Computed values

compound & space group & system & theory & remark & result & measured \\
\hline
D019 Mn₃Ge & - & uniaxially strained by +1.5% along [0001], zero transverse strain & r²SCAN & - & density of electronic states g(E) within roughly 0.2 eV on either side of the Fermi level 0.740 states/eV per atom; maximum local spin moment 3.554 μ_B; E(ε) − E(0) 1.738 meV atom⁻¹; uniaxial stress σ (positive in tension) 2.164 GPa & unstrained Mn3Ge (hexagonal, P63/mmc): ordered moment 2 μB (for Mn, neutron diffraction) \\
C₆H₁₄N₄O₆ & No. 14 & +1.5% (100) biaxial strain & rVV10 & doubtful & electron effective mass 7.06 m_0 & - \\
ScTi2VO6 & R3 & R3 order with 62% unlike pairs & PBEsol & - & density of electronic states g(E) within roughly 0.4 eV on either side of the Fermi level 0.454 states/eV per atom; spin polarisation in the vicinity of the Fermi level 5.66 %; maximum local spin moment 2.012 μ_B & - \\
CsCl-type AlY & - & - & r²SCAN & - & density of electronic states g(E) within roughly 0.2 eV on either side of the Fermi level 0.332 states/eV per atom; Fermi-surface average of vF 6.033 10⁵ m/s & - \\